Calculated properties

Calculations on Ba4Cu2Au [C2/m] with PBEsol yield a transverse speed of sound in a polycrystal of 1.293 km/s and an elastic Debye temperature of 129.6 K.